DFT results

Calculations on a neutral calcium-on-iridium antisite defect in Ca3Ir2B [C2/c, monoclinic] (24 atoms/cell) with HISS yield a density of electronic states g(E) within roughly 0.4 eV on either side of the Fermi level of 0.386 states/eV per atom.
Calculations on platinum on the iridium site in MgIrZn2 [I4/mmm, tetragonal] (1 of 9 replaced) with HISS yield a density of electronic states g(E) within roughly 0.4 eV on either side of the Fermi level of 0.261 states/eV per atom.
Calculations on a neutral hafnium vacancy defect in HfZrAu2Ge4 [P4mm, tetragonal] (32 atoms/cell) with r²SCAN+SOC yield a density of electronic states g(E) within roughly 0.4 eV on either side of the Fermi level of 0.419 states/eV per atom.
With PBEsol, we obtain for a neutral zinc-on-scandium antisite defect in CaSc2Zn9 [C2/m, monoclinic] (36 atoms/cell) a density of electronic states g(E) within roughly 0.4 eV on either side of the Fermi level of 0.503 states/eV per atom.